Formula	Space group	Case	measured	Theory	Result
Mn2HfTiO6	R3	+0.5% biaxial strain in the (0001) plane	-	LDA	length of lattice vector a 5.152 Å; c-axis lattice parameter 13.89 Å; theoretical density 6.745 g/cm^3; mean NN distance 1.973 Å; minimum distance from O to its nearest neighbors 1.914 Å; largest O–ligand distance in the first coordination shell 2.228 Å
SnGeSi	C2/m	+0.5% biaxial strain in the (001) plane	-	GGA-PBEsol	length of lattice vector a 13.86 Å; length of lattice vector b 4.139 Å; c-axis lattice parameter 5.875 Å; theoretical density 4.778 g/cm^3; mean NN distance 2.468 Å; minimum distance from Si to its nearest neighbors 2.355 Å
FeNi2Pt	P-6m2	+1.2% uniaxial strain along [1-100]	-	GGA-PBE	length of lattice vector a 2.657 Å; c-axis lattice parameter 8.362 Å; theoretical density 12.06 g/cm^3; mean NN distance 2.515 Å; minimum distance from Fe to its nearest neighbors 2.479 Å; largest Fe–ligand distance in the first coordination shell 2.657 Å
SnGeN2	Ima2	-1% biaxial strain in the (001) plane	-	GGA-PBE	length of lattice vector a 5.651 Å; length of lattice vector b 7.733 Å; c-axis lattice parameter 5.175 Å; theoretical density 6.442 g/cm^3; mean NN distance 1.971 Å; minimum distance from Ge to its nearest neighbors 1.847 Å
BaBiSr	Imm2	-2.4% biaxial strain in the (100) plane	-	GGA-PBE	length of lattice vector a 5.327 Å; length of lattice vector b 5.164 Å; c-axis lattice parameter 18.24 Å; theoretical density 5.743 g/cm^3; mean NN distance 3.465 Å; minimum distance from Bi to its nearest neighbors 3.409 Å
AsGa5P4	I-4m2	-	-	GGA-PBE	length of lattice vector a 3.929 Å; c-axis lattice parameter 27.73 Å; theoretical density 4.245 g/cm^3; mean NN distance 2.399 Å
CrHO2	Pm	+2.4% uniaxial strain along [001]	unstrained CrHO2 (bracewellite, Pnma): density 4.47 g/cm³ (single crystal)	GGA-PBEsol	length of lattice vector a 4.843 Å; length of lattice vector b 2.970 Å; c-axis lattice parameter 5.001 Å; theoretical density 4.215 g/cm^3; mean NN distance 1.382 Å; minimum distance from Cr to its nearest neighbors 1.966 Å
Ba2O6PbZr	P4/mmm	-	-	GGA-PBEsol	length of lattice vector a 4.232 Å; c-axis lattice parameter 8.420 Å; theoretical density 7.368 g/cm^3; mean NN distance 2.270 Å; minimum distance from Pb to its nearest neighbors 2.116 Å; largest Pb–ligand distance in the first coordination shell 2.154 Å